| Crystal | System | Functional | Remark | ¹⁷O QCC (C_Q) [MHz] | EFG asymmetry parameter η |
|---|---|---|---|---|---|
| amorphous InGaZnO4 of low density (4.75 g/cm³) | O atom (bonded to 2 Ga and 2 Zn; 2.84 Å from the defect) at an O vacancy (charge 0; the missing O was bonded to 1 In, 1 Ga and 1 Zn; nearest metals In at 1.7 Å, Ga at 1.7 Å, Zn at 2.4 Å, Ga at 3.0 Å and Zn at 3.7 Å) | r²SCAN | such values missed their lab check; a learned potential made the glass | 2.96 | 0.41 |